At the DFT-r2SCAN level, sulfur at a substitutional site adjacent to sulfur at a substitutional site in cubic diamond (carbon) (charge -1, Cs symmetry) shows a mean separation of the defect's sulfur atom from 2 neighbouring carbon atoms of 1.651 Å and a total spin magnetic moment of 1 Bohr magnetons.